Calculated properties

r²SCAN+rVV10//rev-vdW-DF2 gives SiH3SiH2 adsorbed on silicon-terminated Mo3Si(110) after deposition of 8.9 at./nm² of silicon (1.35 nm² cell) (remark: the same calculation in rev-vdW-DF2 missed its lab check on clean surfaces) a formation energy w.r.t. SiH4(g) + H2(g) of -0.97 eV. rev-vdW-DF2 predicts that MoO(HCl)(NH2)Cl3 adsorbed on Mo/N-terminated β-Mo2N(001) (remark: some starts fell apart, so it may be short-lived) has a nearest surface Mo distance from adsorbate N of 2.13 Å.